non-crystalline SiO2 carrying 4.1 OH per nm² of surface, surface O atom (bonded to Si, and to Hf of the adsorbate; 0.5 Å below the adsorbate-free surface's top heavy atom; one of 2 alike) beside the adsorbed product of the step O-H* + O-HfCl3* → (O)2HfCl2* + HCl (earlier: HfCl4 binds at O-H and loses Cl as HCl), coverage = 0.69/nm2
functional: r²SCAN+rVV10
remark: one small patch, and a learned potential made the glass; the surface is metastable, as it has a lower form; the product may have lower forms
d_O-Si: 1.62 Å
substrate–adsorbate bond distance d(O–Hf): 1.90 Å